Task: estimate the r2SCAN ΔSCF on r2SCAN+rVV10 geometries result for a surface Si atom (bonded to 3 Si, and to C of the adsorbate; 1.2 Å below the adsorbate-free surface's top heavy atom) beside reacted acetic acid (inserted into a surface Si-Si bond) on bare Si(111) reconstructed 2×2 with adatoms and rest atoms (θ = 0.65 nm⁻²) (remark: the real surface's full reconstruction is left out; other products may be lower).
Answer: Si 2p3/2 core-level binding energy (CLBE, from the surface's pre-adsorption vacuum level, aligned to one measured peak) 104.20 eV, ΔBE(Si 2p3/2) vs. the substrate peak 0.12 eV, Si 2p3/2 CLS in the initial-state approximation, relative to the substrate peak 0.01 eV and Si 2p3/2 XPS shift due to final-state effects, measured from the substrate's own peak 0.11 eV

Task: estimate the RPBE ΔSCF on r2SCAN+rVV10 geometries result for a surface Si atom (bonded to 4 Ni and Si, and to Ta of the adsorbate; 0.1 Å above the adsorbate-free surface's top heavy atom) beside reacted TaF5 (split into F4Ta (on Si) and F (on Si)) on bare NiSi(010), in the setting Pnma, whose b is the shortest axis (coverage 0.89 per nm²) (remark: its lab check passed, but had no case like this; the thin slab distorts; the surface is metastable, as it has a lower form; other products may be lower).
Answer: BE(Si 2p3/2) relative to the Fermi edge with single-line experimental calibration 98.98 eV and ΔBE(Si 2p3/2) vs. the substrate peak -0.70 eV

Task: estimate the r2SCAN ΔSCF on r2SCAN+rVV10 geometries result for a surface Si atom (bonded to 3 N, and to N of the adsorbate; 0.2 Å below the adsorbate-free surface's top heavy atom; one of 2 alike) beside reacted SiH(NMe2)3 (split into C6H18N3Si (on N and Si) and H (on N)) on bare (0001) β-Si₃N₄ (θ = 0.67 nm⁻²) (remark: its lab check passed, but had no case like this; the surface is metastable, as it has a lower form; other products may be lower).
Answer: Si 2p3/2 core-level binding energy (CLBE, from the surface's pre-adsorption vacuum level, aligned to one measured peak) 107.54 eV, ΔBE(Si 2p3/2) vs. the substrate peak 0.73 eV, Si 2p3/2 CLS in the initial-state approximation, relative to the substrate peak 0.76 eV and Si 2p3/2 XPS shift due to final-state effects, measured from the substrate's own peak -0.03 eV

Q: What does r2SCAN ΔSCF on r2SCAN+rVV10 geometries give for a surface Si atom (bonded to H, Si and Ge, and to C of the adsorbate; 0.1 Å above the adsorbate-free surface's top heavy atom) beside reacted ZnMe2 (split into CH3Zn (on Ge) and CH3 (on Si)) on H-terminated Si₀.₅Ge₀.₅(100)-(2×1) (one H per dimer atom) (θ = 0.82 nm⁻²) (remark: its lab check passed, but had no case like this; one random arrangement of the alloy; other products may be lower)?
A: The Si 2p3/2 core-level binding energy (CLBE, from the surface's pre-adsorption vacuum level, aligned to one measured peak) is 104.38 eV, the ΔBE(Si 2p3/2) vs. the substrate peak is 0.42 eV, the Si 2p3/2 CLS in the initial-state approximation, relative to the substrate peak is -0.07 eV and the Si 2p3/2 XPS shift due to final-state effects, measured from the substrate's own peak is 0.49 eV.

Task: estimate the HSE06 ΔSCF on r2SCAN+rVV10 geometries result for a Si atom (in Cl2HO3Si; bonded to O and 2 Cl, and to O of the surface) of the adsorbed product of the step O-SiHCl2* + O3 → O-SiCl2(OOOH)* (earlier: SiHCl3 binds at O-H and loses Cl as HCl) on low-cristobalite SiO₂ (101) facet terminated by single silanols at 4.9/nm² (θ = 0.61 nm⁻²) (remark: its lab check passed, but had no case like this; the product may have lower forms).
Answer: Si 2p3/2 core-level binding energy (CLBE, from the surface's pre-adsorption vacuum level, aligned to one measured peak) 109.25 eV and ΔBE(Si 2p3/2) vs. the substrate peak 0.56 eV